Simulation summary

Calculations on TiAs2O6H2 (No. 147) with r2SCAN+D3(BJ) yield an average volume per atom of 12 A^3/atom.
With PET-OMAD-S (machine-learned potential), we obtain for Ir4Sb4TeSe3 (No. 146) (remark: without LO-TO splitting) an ω_max(Γ) of 230 cm⁻¹.